DFT results

[PET-OMat-S (machine-learned potential)] VTl2F4 (I4/mmm) (remark: without LO-TO splitting): highest phonon wavenumber at q = 0 (without LO–TO splitting) = 439 1/cm
[BLYP] cadmium(II) bromide (CdBr₂), two-dimensional structure, uniaxial strain of +2% in the sheet plane, transverse to the shortest primitive vector (remark: without LO-TO splitting): highest phonon wavenumber at q = 0 (without LO–TO splitting) = 159 1/cm
[PET-MAD-S 1.6 (machine-learned potential)] In3TlAl2Sb6 (Pmm2) (remark: without LO-TO splitting): highest phonon wavenumber at q = 0 (without LO–TO splitting) = 304 1/cm
[PBEsol] Al₄N₃P (Cm, #8) (remark: without LO-TO splitting): highest phonon wavenumber at q = 0 (without LO–TO splitting) = 642 1/cm
[PET-OMat-S (machine-learned potential)] Nb₄InAlC₂ (P-6m2, #187) (remark: without LO-TO splitting): highest phonon wavenumber at q = 0 (without LO–TO splitting) = 632 1/cm
[PET-OMAD-S (machine-learned potential)] Nb₄HgC₂As (P-6m2, #187) (remark: without LO-TO splitting): highest phonon wavenumber at q = 0 (without LO–TO splitting) = 630 1/cm
[PET-OMat-S (machine-learned potential)] Mn₅CoZn₄ (P4/mmm, #123) (remark: doubtful: it relaxed to a cell whose proportions differ from the given one's by over 8%; without LO-TO splitting): highest phonon wavenumber at q = 0 (without LO–TO splitting) = 255 1/cm
[MACE-MPA-0 (machine-learned potential)] Co₄Ni₂Pd₃ (Immm, #71) (remark: without LO-TO splitting): highest phonon wavenumber at q = 0 (without LO–TO splitting) = 216 1/cm